DFT results

Q: What does r²SCAN give for AlCu₃Ti₂ (space group P6₃/mmc)?
A: The volume is 14 Å^3/atom.

Q: What does r²SCAN give for ordered Sn₀.₅Ge₀.₅S (space group P2₁)?
A: The formation enthalpy is -0.3 eV per atom.

Q: What does r²SCAN give for MgNi3C (space group Pm-3m)?
A: The volume is 11 Å^3/atom.

Q: What does r2SCAN+rVV10 give for Mo₂Ba₃O₉ (space group R-3c)?
A: The volume is 14 Å^3/atom.

Task: estimate the r²SCAN result for Ag3Ge2 (space group C2/m).
Answer: ρ_calc 7.67 g/cm³, signed distance to the hull of all other phases (positive above) 142 meV atom⁻¹, crystal binding energy relative to isolated atoms 3.13 eV per atom and electronic DOS g(EF) 0.23 per eV per atom

Task: estimate the r²SCAN result for the (131) surface of CoNiAs (space group Amm2).
Answer: surface energy 1.1 J m⁻²

Task: estimate the r2SCAN+rVV10 result for Y₃GeTaCl₅ (space group I-4m2).
Answer: ρ_calc 5.02 g/cm³, signed distance to the hull of all other phases (positive above) 362 meV atom⁻¹, crystal binding energy relative to isolated atoms 4.90 eV per atom and electronic DOS g(EF) 0.24 per eV per atom

Task: estimate the HSE06 fit to orders result for CaMnO3 (space group Pnma) (transition: Néel).
Answer: Néel temperature in the mean-field approximation from a fit to HSE06 energies of magnetic configurations 98 K, Curie-Weiss temperature from HSE06 energy mapping -140 K, magnon bandwidth from HSE06 energy mapping 19 meV and magnon velocity from HSE06 energy mapping 6.6 km s⁻¹

Q: What does r2SCAN+U give for InNi₃IO₈ (space group R-3m)?
A: The signed distance to the hull of all other phases (positive above) is 182 meV atom⁻¹.

Q: What does r2SCAN+U give for In₂NiGeO₆ (space group C222₁)?
A: The largest local moment is 1.70 μB, the net magnetization is 0.00 T and the energy of the lowest non-ferromagnetic order relative to the ferromagnetic state is -2 meV per magnetic atom.

Task: estimate the G0W0 from HSE06 with spin-orbit coupling result for SnCd₃ (space group Pm-3m) (start: HSE06).
Answer: class margin from G₀W₀ quasiparticle energies 0.31 eV, E_inv (G0W0, negative for inverted bands) -3.26 eV and lasting inversion energy from one-shot GW 0.00 eV

Q: What does evGW0 from r2SCAN give for MgB₄O₇ (space group Cmcm)?
A: The minimum direct band gap (evGW0) is 10.84 eV.